Calculated properties

initially bare amorphous HfO₂ slab with 0.8 O/nm² removed and 2 F added in place of each, reaction O(surface) + 2 HF(g) → 2 F(surface) + H2O(g), 1.20 nm² surface cell by HSE06//r²SCAN+rVV10 (remark: not checked against measurements; one patch of a glass that a learned potential made) -> mean reaction energy between zero coverage and this coverage -2.85 eV
initially bare bixbyite In2O3(111), after replacing 0.6 O per nm² by S, reaction O(surface) + H2S(g) → S(surface) + H2O(g), 1.78 nm² cell by RPA@PBEsol//r²SCAN+rVV10 (remark: not checked against measurements) -> mean reaction energy between zero coverage and this coverage -1.34 eV